formula	space group	system	method	remark	result
HZO (HfZrO₄)	Pc, No. 7	N in an interstitial position (Nᵢ), net magnetization 0 μB (q = +3), 1 μB (q = +2), metastable geometry for q = +2	r2SCAN meta-GGA	one vibration describes it poorly; such values missed their lab check	S (q = +3, from the q = +2 geometry) 28; effective harmonic phonon energy of the q = +3 potential energy curve in the +3/+2 configuration coordinate diagram 46 meV; effective harmonic phonon energy of the q = +2 potential energy curve in the +3/+2 configuration coordinate diagram 36 meV
h-boron nitride	-	B on the N site (BN), spin-polarized, total moment 1 μB at charge state -1 and 0 μB at charge state -2	HSE06 hybrid DFT	one vibration describes it poorly; such values missed their lab check	S (q = -1, from the q = -2 geometry) 29; effective harmonic phonon energy of the q = -1 potential energy curve in the -1/-2 configuration coordinate diagram 38 meV; S (q = -2, from the q = -1 geometry) 13; effective harmonic phonon energy of the q = -2 potential energy curve in the -1/-2 configuration coordinate diagram 63 meV; emission FWHM at 0 K for hole capture in charge state -2 0.54 eV
low quartz (silica)	-	H–F defect pair (Hᵢ–F_O), net magnetization 0 μB (q = +2), 1 μB (q = +1), metastable geometry for q = +1	HSE06 hybrid DFT	one charge is never the lowest (negative U); the pair isn't bound at some charges; one vibration describes it poorly; from an extrapolated curve; such values missed their lab check	S (q = +1, from the q = +2 geometry) 170
silicon (Si)	-	O–Al defect pair (Oᵢ–Al_Si), spin-polarized, total moment 0 μB at charge state +1 and 1 μB at charge state 0	HSE06 hybrid DFT	one charge is never the lowest (negative U); one vibration describes it poorly; from an extrapolated curve; such values missed their lab check	S (q = +1, from the q = 0 geometry) 17; S (q = 0, from the q = +1 geometry) 41
β-silicon nitride	-	O–P defect pair (Oᵢ–P_Si), net magnetization 1 μB (q = -2), 0 μB (q = -3), metastable geometry for q = -3	HSE06 hybrid DFT	one charge is never the lowest (negative U); one vibration describes it poorly; such values missed their lab check	S (q = -2, from the q = -3 geometry) 47; effective harmonic phonon energy of the q = -2 potential energy curve in the -2/-3 configuration coordinate diagram 30 meV; S (q = -3, from the q = -2 geometry) 40; effective harmonic phonon energy of the q = -3 potential energy curve in the -2/-3 configuration coordinate diagram 56 meV; emission FWHM at 0 K for hole capture in charge state -3 0.54 eV
α-alumina	-	H–Hf defect pair (Hᵢ–Hf_Al), net magnetization 0 μB (q = +2), 1 μB (q = +1), metastable geometry for q = +2	HSE06 hybrid DFT	one charge is never the lowest (negative U); the pair isn't bound at some charges; one vibration describes it poorly; such values missed their lab check	S (q = +2, from the q = +1 geometry) 36; effective harmonic phonon energy of the q = +2 potential energy curve in the +2/+1 configuration coordinate diagram 131 meV; S (q = +1, from the q = +2 geometry) 36; effective harmonic phonon energy of the q = +1 potential energy curve in the +2/+1 configuration coordinate diagram 56 meV; luminescence band width at 0 K for capture of an electron by the defect with charge +2 0.60 eV
gallium arsenide (GaAs)	-	vacancy–Se defect pair (VAs–SeAs), spin-polarized, total moment 0 μB at charge state 0 and 1 μB at charge state -1	DD-r2SCAN	one charge is never the lowest (negative U); the same atoms are lower as another defect; it has rearranged away from the named sites; one vibration describes it poorly; from an extrapolated curve; such values missed their lab check	S (q = 0, from the q = -1 geometry) 34
IGZO (InGaZnO₄)	P2/m, No. 10	F–F defect pair (Fᵢ–Fᵢ), ordered-cation model, N↑ − N↓ equivalent to 0 μB at q = 0 and 1 μB at q = -1, q = 0 not in its lowest-energy configuration but a metastable one	HISS	a lower electronic state was found; it has rearranged away from the named sites; one charge is never the lowest (negative U); one vibration describes it poorly; from an extrapolated curve; such values missed their lab check	S (q = -1, from the q = 0 geometry) 140